DFT results

Within LDA, Zr substituting for Ti (site 2 of 2) in Ti4SnPN2 (space group P-6m2) (1 in 16) is found to have an electronic density of states near the Fermi level (within about 0.4 eV) of 0.520 states/eV per atom.